formula & symmetry & case & method & remark & result \\
\hline
SrNb2O6 & Pnma & - & HSE06, of the electrons alone, at long wavelengths & - & double refraction 0.248; refractive index n 2.120 \\
α-Mg₂V₂O₇ & - & - & r²SCAN+rVV10 & - & K_0 103 GPa \\
GaSiO3 & P-31m & - & r²SCAN+rVV10 & - & formation energy -2.50 eV atom⁻¹ \\
Sr₂AuSb (strontium gold antimonide) & Fm3̄m, no. 225 & - & r²SCAN+rVV10 & - & volume 30.1 Å³ per atom \\
In₈S (indium sulfide) & I4/mmm, no. 139 & - & r²SCAN & - & total magnetic moment per atom 0.00 Bohr magnetons per atom \\
ν-DyBO₃ & P1̄, no. 2 & - & Boltzmann equation in r²SCAN & - & off-diagonal share of the lattice thermal conductivity at 300 K from r2SCAN Boltzmann transport 11.70 %; max/min LTC anisotropy at 300 K (DFT-r2SCAN + BTE) 1.85; minimum over directions of the lattice thermal conductivity κ_l at 300 K from r2SCAN Boltzmann transport 2.26 W m-1 K-1; r2SCAN Boltzmann-equation mean phonon linewidth relative to frequency at 300 K 2.62 %; r²SCAN-calculated mean κ_ph at 300 K 3.2 W m-1 K-1 \\
Ag₂HgSe₂ (silver mercury selenide) & P2₁/c, no. 14 & - & r²SCAN+rVV10 & - & volume 22.5 Å³ per atom \\
C14 TiZn₂ & - & (213̄0)-oriented surface & r²SCAN & - & E_vac − E_F 4.17 eV \\
alpha-SnWO₄ & - & - & r²SCAN & - & high-frequency relative permittivity 6.39; min. optical phonon freq. -11 cm-1; top of the phonon spectrum at Γ with the LO–TO correction applied 974 cm-1 \\
HgO (mercury oxide) & Pm3̄m, no. 221 & - & r²SCAN, from the Fermi surface & - & ⟨ω_p⟩ 2.14 eV \\
ZnSc₆S₄ (zinc scandium sulfide) & C2/m, no. 12 & spin-orbit: if heavy & isotropic Eliashberg theory in r²SCAN & - & r2SCAN superconducting transition temperature from isotropic Eliashberg theory including any spin-orbit correction 0.0 K \\
Pb₃CdNb₂O₉ (lead cadmium niobium oxide) & Cm, no. 8 & - & HSE06, on the structure from r²SCAN & - & ion-clamped dielectric constant from the HSE06 hybrid functional 5.17 \\
Sc₃Ni₈Au intermetallic & R3m, no. 160 & - & r²SCAN & the magnetic order is undecided & maximum local moment m_max 0.15 μB; μ_0M_s 0.05 T; absolute spin polarisation at the Fermi level 15 %; energy by which FM order is favored over the best competing order 0.0 meV per magnetic atom \\
SbTe₅ & P2/m, no. 10 & - & r²SCAN & - & net transport spin polarization along the majority-spin direction 0.00 %; minimum plasma frequency over all directions 2.16 eV; plasma frequency maximized over polarization directions 8.20 eV; ρλ 13.7 10⁻¹⁶ Ω m²; resistivity × electron MFP, best axis 8.9 10⁻¹⁶ Ω m²; ρλ along the worst axis 105.9 10⁻¹⁶ Ω m² \\
Sr₂SiS₄ & P2₁, no. 4 & temperature: 300 & Boltzmann equation in r²SCAN & - & r²SCAN-calculated mean κ_ph at 300 K 0.854 W m-1 K-1; minimum over directions of the lattice thermal conductivity κ_l at 300 K from r2SCAN Boltzmann transport 0.71 W m-1 K-1; max/min LTC anisotropy at 300 K (DFT-r2SCAN + BTE) 1.37; r2SCAN Boltzmann-equation mean phonon linewidth relative to frequency at 300 K 4.95 %; off-diagonal share of the lattice thermal conductivity at 300 K from r2SCAN Boltzmann transport 22.64 % \\
SrAl₂O₄ (strontium aluminum oxide) & C2, no. 5 & (001)-oriented surface & r²SCAN+rVV10 & - & surface formation energy 1.45 J m-2 \\